DFT results

## amorphous-phase InGaZnO4, O atom (bonded to 1 Ga and 2 Zn; 3.84 Å from the defect) at an O vacancy holding two H (charge +2; as one H on metal and a hydroxyl; the missing O was bonded to 2 In and 1 Zn; nearest metals In at 2.0 Å, In at 2.3 Å, Zn at 2.7 Å, Ga at 3.4 Å and Ga at 3.6 Å)
HSE06 on r2SCAN geometries results
remark: such values missed their lab check; a learned potential made the glass; the structure isn't a minimum in HSE06
¹⁷O C_Q: 4.76 MHz